rev-vdW-DF2 gives orthorhombic Pb3SnS4 [Amm2, orthorhombic] a calculated largest eigenvalue gap in the neighborhood of the Fermi level of 0.849 eV and a calculated energy gap between occupied and unoccupied states of 0.849 eV.

r2SCAN+SOC predicts that HfNb2Ti3C6 [C2/m] has a DOS near EF (about ±0.4 eV) of 0.259 states/eV per atom.